Computed values

Formula; Symmetry; Functional; net spin moment [μB/atom]
Sn2Sb2Te5; P3m1; rev-vdW-DF2; 0.00